DFT results

orthorhombic Sr2PbS3 in Immm; r2SCAN+rVV10; electron mass (along b): 0.097 m_e; electron mass (along a): 1.9 m_e; electron mass (along c): 3.6 m_e
triclinic La4Co3MnO12 in P-1; r2SCAN+U; electron mass (at 4° from c): 1.1 m_e; electron mass (along b): 1.5 m_e; electron mass (at 4° from the normal to the bc plane): 5.1 m_e